Calculated properties

Q: What does DFT (r2SCAN) give for LiPu4Tl5 in P4/mmm, no. 123?
A: The E_form is -0.28 eV/atom.